r2SCAN meta-GGA gives Cd2SiO4 (cadmium orthosilicate) (space group Fddd, No. 70) a mean Bader basin volume (Cd) of 14.7 Å³, a mean Bader basin volume (Si) of 2.8 Å³ and a mean Bader basin volume (O) of 13.8 Å³. r2SCAN meta-GGA predicts that YNiGa4 (space group Cmcm) has an interband ε2 (0.5 eV) of 76, an interband ε2 (0.75 eV) of 56, an interband ε2 (1 eV) of 37, an interband ε2 (1.25 eV) of 34, an interband ε2 (1.5 eV) of 32 and an interband ε2 (2 eV) of 27.